With RPBE//r²SCAN+rVV10, we obtain for the reaction O-H* + SiMe3(NMe2) → O-SiMe3* + HNMe2 (first ligand exchange) on hydroxylated α-Al2O3 substrate, (0001) face, bridging OH site density 15.3 nm⁻² (1.37 nm² slab cell) (remark: r2SCAN+rVV10 missed its lab check on barriers; a higher saddle may lie on the way; a lower path may exist; no saddle was found; the by-product is still bonded) an activation barrier from the adsorbed state of 2.74 eV.
With r²SCAN+rVV10, we obtain for the etch step (*Si)SiI3 + HF(g) + H2O(g) → *SiH + H2O(g) + SiI3F(g) (HF breaking the last Si-Si back bond, with H2O as the proton's relay) on H/Si(111) at a coverage of one H on every top-layer Si atom (periodic slab with a lateral area of 1.15 nm²) (remark: this method missed its lab check on barriers; the saddle covers only part of the step) an energy barrier from the adsorbed reactants to the transition state of 1.92 eV, an energy of the transition state with respect to the infinitely separated reactants of 1.08 eV and an energy barrier for the back reaction from the adsorbed product complex of 2.52 eV.
Calculations on the reaction RuCp2 → Ru(C5H5)* + C5H5* (RuCp2 = bis(cyclopentadienyl)ruthenium) on model native oxide of Cu: Cu2O(100), bridging OH coverage 5.6 per nm² (lateral cell area: 1.43 nm²) with HSE06-D3(BJ)//r²SCAN+rVV10 (remark: r2SCAN+rVV10 missed its lab check on barriers; its electronic state is in doubt) yield an E_a from the adsorbed state of 3.03 eV and an energy of the transition state with respect to the separated reactants of 2.09 eV.
With ωB97M-V//r²SCAN+rVV10 with a CCSD(T) cluster correction, we obtain for the reaction O-SiH(NMe2)2* + NH3 → O-SiH(NH2)(NMe2)* + HNMe2 (co-reactant's ligand exchange; following O-H* + SiH(NMe2)3 → O-SiH(NMe2)2* + HNMe2; the grafted Si is bonded to one O of the surface) on low-cristobalite SiO2(101) with 4.9 single silanol groups per square nanometre (1.63 nm² slab cell) (remark: r2SCAN+rVV10 missed its lab check on barriers; a higher saddle may lie on the way; the saddle covers only a later part of the step; the saddle may be that of another motion) an activation barrier from the adsorbed state of 0.69 eV, an E_TS − E(separated reactants) of 0.03 eV, a reverse barrier height with respect to the products in their adsorbed state of 0.55 eV and an overall reaction barrier, maximum energy rise from any state to a subsequent state, including product desorption of 0.89 eV.
Calculations on the etch step (*Ge)(*Si)SiCl2 → the surface without it + SiCl2(g) (SiCl2 leaving; once the site has reacted with 1 HCl) on (100)-(2×1) Si0.5Ge0.5 with one Cl on each dimer atom (lateral cell area of 1.22 nm²) with RPBE//r²SCAN+rVV10 (remark: r2SCAN+rVV10 missed its lab check on barriers; a lower path may exist; includes the strain of a crowded layer; one random arrangement of the alloy; the saddle may be that of another motion) yield an E_act of 1.46 eV and an overall activation energy with desorption included, taken as the largest climb from any state to a later one of 1.46 eV.
With RPBE//r²SCAN+rVV10, we obtain for the ligand transfer O* + Htfac → O-H* + tfac* (tfac = trifluoroacetylacetonate), which hands tfac to a top Mo atom (originally bonded to 6 O) on pristine α-MoO3(010) (lateral cell area of 1.29 nm²) (remark: not checked against measurements; a lower path may exist; the slab may be too thin) an intrinsic activation energy (relative to the adsorbed reactant) of 2.38 eV, an E_TS − E_separated reactants of 2.59 eV, a backward reaction barrier of 0.69 eV and a largest cumulative energy rise between any state and a later one on the reaction pathway of 2.59 eV.
Calculations on the reaction O-H* + BCl3 → O-BCl2* + HCl (first ligand exchange) on Ge(100)-(2×1) with OH-Ge-Ge-H dimers, all oriented the same way along the row (1.28 nm² slab cell) with r²SCAN+rVV10 (remark: this method missed its lab check on barriers) yield an activation barrier from the adsorbed state of 0.95 eV, an E_TS − E(separated reactants) of -0.50 eV and a reverse barrier height with respect to the products in their adsorbed state of 0.55 eV.
Calculations on the reaction N-H* + MoO2Cl2 → N-MoO2Cl* + HCl on (111) face of TiN with a complete NH adlayer in the bulk-continuation nitrogen sites (lateral cell area: 0.93 nm²) with optB88-vdW//r²SCAN+rVV10 (remark: r2SCAN+rVV10 missed its lab check on barriers; crowded by its periodic images; the adsorbed molecule is an ion) yield an E_a from the adsorbed state of 1.25 eV.
With RPBE//r²SCAN+rVV10, we obtain for the etch step (*N)3Si(NH2) + HF(g) → (*N)2SiF(NH2) + *NH (HF breaking the Si-N back bond, with a neighbouring group of the surface as the proton's relay) on a-Si3N4 (NH2 areal density = 4.3 nm⁻², NH areal density = 4.3 nm⁻²) (scission of the 1.79 Å bond at the Si with starting Si-N bonds of 1.73, 1.73, 1.79 and 1.79 Å, in-plane cell area 1.16 nm²) (remark: r2SCAN+rVV10 missed its lab check on barriers; a higher saddle may lie on the way; its edge-sharing tetrahedra may be unusually reactive; one patch of a glass that a learned potential made; one site of one small amorphous model; the surface is metastable, as it has a lower form) an energy barrier from the adsorbed reactants to the transition state of 1.55 eV, an energy of the transition state with respect to the infinitely separated reactants of 0.91 eV and a ΔE‡_rev of 2.57 eV.
Calculations on the reaction Si-C + NH3 → Si-NH2 + H-C of one molecule with one Si-C bond in silicon oxycarbide (amorphous, 9 at% C, 0 at% H, model formula Si42C10O64) (at a representative 1.89 Å Si–C bond, with the attacked Si coordinated by 2 O and 2 C, and the leaving C by 4 Si at 84°, 103° and 112° to that bond) with r²SCAN on r²SCAN+rVV10 geometries (remark: barely checked against measurements; the glass is a bond-switching model; other bonds change too; probably about 0.2 eV too low, to judge by coupled cluster on molecules; includes the molecule's move from another atom, where it may react more easily) yield an activation energy E_a from the lowest-energy pre-reaction state at the bond of 3.04 eV.
With r²SCAN+rVV10, we obtain for the reaction TaCl5 → TaCl4* + Cl* (dissociative adsorption) on bare Ir(111) (1.02 nm² cell) (remark: this method missed its lab check on barriers) an activation barrier from the adsorbed state of 0.23 eV, an E_TS − E(separated reactants) of -2.61 eV and a backward reaction barrier of 0.44 eV.
Calculations on the reaction O-H* + Ru(C6H6)(chd) → O-Ru(chd)(C6H6·H)* (Ru(C6H6)(chd) = (benzene)(1,3-cyclohexadiene)ruthenium) on a-Ta2O5 with a surface OH coverage of 4.7 per nm² (lateral cell area: 1.27 nm²) with rev-vdW-DF2//r²SCAN+rVV10 (remark: r2SCAN+rVV10 missed its lab check on barriers; a lower path may exist; one patch of a glass that a learned potential made; the slab has a lower form) yield an E_a from the adsorbed state of 1.45 eV and an energy of the transition state with respect to the separated reactants of 0.38 eV.
With rev-vdW-DF2//r²SCAN+rVV10, we obtain for the reaction MoOF4 → MoF4* + O* on bare Pt(111) surface (lateral cell area: 1.07 nm²) (remark: r2SCAN+rVV10 missed its lab check on barriers; its electronic state is in doubt) an E_a from the adsorbed state of 1.35 eV and an energy of the transition state with respect to the separated reactants of 0.96 eV.
Calculations on the reaction BH3(g) → BH2* + H* (dissociative adsorption) at the two atoms of one dimer (bare Si and bare Si) on clean Si(001)-(2×1) with one P substituted at the closest like top-layer site that is not bonded to the reaction site (2.36 nm² slab cell) with HSE06-D3(BJ)//r²SCAN+rVV10 (remark: r2SCAN+rVV10 missed its lab check on barriers) yield an activation barrier from the adsorbed state of 0.07 eV, an E_TS − E(separated reactants) of -2.12 eV and a backward reaction barrier of 0.03 eV.
With optB88-vdW//r²SCAN+rVV10, we obtain for the reaction Ru(EtCp)2 → Ru(EtCp)* + EtCp* (Ru(EtCp)2 = bis(ethylcyclopentadienyl)ruthenium) on bare Ru(0001) surface (lateral cell area: 1.01 nm²) (remark: r2SCAN+rVV10 missed its lab check on barriers; a higher saddle may lie on the way; a structure isn't fully relaxed; crowded by its periodic images; the adsorbed molecule has a nearly broken bond) an E_a from the adsorbed state of 1.47 eV.
Calculations on the reaction O-InMe2* + H2O → O-InMe(OH)* + CH4 (co-reactant's ligand exchange; following O-H* + InMe3 → O-InMe2* + CH4; the grafted In is bonded to one O and one OH of the surface) on bixbyite In2O3(111) with a bridging hydroxyl coverage of 3.4 OH/nm² (1.78 nm² slab cell) with rev-vdW-DF2//r²SCAN+rVV10 (remark: r2SCAN+rVV10 missed its lab check on barriers; a higher saddle may lie on the way; the barrier may be largely the molecule's release from another site) yield an activation barrier from the adsorbed state of 1.43 eV, an E_TS − E(separated reactants) of 0.48 eV and a reverse barrier height with respect to the products in their adsorbed state of 1.56 eV.
With optB88-vdW//r²SCAN+rVV10, we obtain for the reaction [C4H4N]* + MoCl5 → Cl* + [C4H4N]MoCl4* at a full inhibitor layer of pyrrole (bound by pyrrole → C4H4N* + ½ H2; 4.6 per nm²) on bare Mo(110) surface (lateral cell area: 1.54 nm²) (remark: not checked against measurements; an unconfirmed saddle; the adsorbed precursor is ionized, so this holds only at about one per cell) an E_a from the adsorbed state of 1.49 eV.
Calculations on the reaction Ge (adatom) + Ga (top layer) → Ge (top layer) + Ga (adatom) (an adatom's exchange into the top layer) on GaN(11-20) clean surface (1.14 nm² slab cell) with RPBE//r²SCAN+rVV10 (remark: not checked against measurements) yield an E_act of 1.03 eV, a backward reaction barrier of 1.55 eV and a max(E_j − E_i) over all states i and later states j of the reaction path of 1.07 eV.
Calculations on the reaction H* + H* → H2(g) (recombinative desorption) at two neighbouring top atoms (Ga-H and Ga-H) on H-covered GaN(0001) (H on three top atoms in four, 1.05 nm² cell) with rev-vdW-DF2//r²SCAN+rVV10 (remark: r2SCAN+rVV10 missed its lab check on barriers) yield an E_act of 2.41 eV and a reverse barrier height with respect to the products in their adsorbed state of 0.32 eV.
With HSE06-D3(BJ)//r²SCAN+rVV10, we obtain for the reaction O-H* + O-Hf(NMe2)3* → (O)2Hf(NMe2)2* + HNMe2 (later ligand exchange; following O-H* + Hf(NMe2)4 → O-Hf(NMe2)3* + HNMe2; the grafted Hf is bonded to one O and two OH of the surface) on hydroxylated h-La2O3(0001) with 10.0 OH/nm² (1.20 nm² slab cell) (remark: r2SCAN+rVV10 missed its lab check on barriers) an E_act of 0.24 eV, a reverse barrier height with respect to the products in their adsorbed state of 0.67 eV and an overall reaction barrier, maximum energy rise from any state to a subsequent state, including product desorption of 0.68 eV.
Calculations on the reaction Si-Si + NH3 → Si-NH2 + H-Si of one molecule with one Si-Si bond in amorphous H12Si108 (a-Si:H, 10 at.% H) (one site selected for a low TS, d(Si–Si) = 2.49 Å, neighbors: 4 Si (attacked atom), 4 Si (leaving atom), angles to the bond at the leaving atom = 82°, 111°, 132°) with PBE0-D3(BJ) on r²SCAN+rVV10 geometries (remark: barely checked against measurements; a learned potential made the glass; probably about 0.2 eV too low, to judge by coupled cluster on molecules; the highest of 2 saddles) yield an activation energy E_a from the lowest-energy pre-reaction state at the bond of 0.58 eV.
With HSE06-D3(BJ)//r²SCAN+rVV10, we obtain for the etch step CF3I(g) → CF3 (on 1 Hf and 1 O) + I (on 2 Hf) (CF3I breaking its C-I bond) on clean (-111) facet of m-HfO2 (lateral cell area of 1.31 nm²) (remark: not checked against measurements) an intrinsic activation energy (relative to the adsorbed reactant) of 2.04 eV, an E_TS − E_separated reactants of 1.30 eV, a backward reaction barrier of 4.44 eV and a largest cumulative energy rise between any state and a later one on the reaction pathway of 2.04 eV.
Calculations on the reaction APTES → C9H22NO3Si* + H* (by C-H scission; APTES = (3-aminopropyl)triethoxysilane) on bare W(110) surface (lateral cell area: 1.13 nm²) with optB88-vdW//r²SCAN+rVV10 (remark: r2SCAN+rVV10 missed its lab check on barriers) yield an E_a from the adsorbed state of 0.49 eV and an energy of the transition state with respect to the separated reactants of -2.05 eV.
Calculations on the reaction PH2C(CH3)3(g) → PHC(CH3)3* + H* (dissociative adsorption; PHC(CH3)3 goes to the Ga atom and H to the As atom) at a threefold atom at the trench's edge and the dimer atom that it bears (bare Ga and bare As) on adsorbate-free GaAs(001)-β2(2×4) (2.55 nm² slab cell) with HSE06-D3(BJ)//r²SCAN+rVV10 (remark: r2SCAN+rVV10 missed its lab check on barriers) yield an activation barrier from the adsorbed state of 1.39 eV, an E_TS − E(separated reactants) of -0.21 eV and a backward reaction barrier of 0.72 eV.
With rev-vdW-DF2//r²SCAN+rVV10, we obtain for the etch step *ReF3 + *F → ReF4(g) (the Re is an adatom, and takes F from the terrace) on Re(0001) with 3.8×10¹⁴ F/cm² on its terrace (lateral cell area of 1.05 nm²) (remark: not checked against measurements; a structure isn't fully relaxed; the path was followed in a higher electronic state) an activation barrier from an intermediate of 0.65 eV and an energy barrier of the back reaction from the adsorbed products of 0.38 eV.
With r²SCAN+rVV10, we obtain for the reaction Hacac → acac* + H* (by O-H scission; Hacac = acetylacetone (enol)) on bare C54-TiSi2(001) (1.57 nm² cell) (remark: this method missed its lab check on barriers; other bonds change too; the slab has a lower form) an E_a from the adsorbed state of 0.89 eV and an energy of the transition state with respect to the separated reactants of -1.56 eV.
With rev-vdW-DF2//r²SCAN+rVV10, we obtain for the reaction EtI → C2H4I* + H* (by C-H scission; EtI = iodoethane) on bare Cu(111) surface (lateral cell area: 0.88 nm²) (remark: r2SCAN+rVV10 missed its lab check on barriers; a lower path may exist) an E_a from the adsorbed state of 1.55 eV and an energy of the transition state with respect to the separated reactants of 0.89 eV.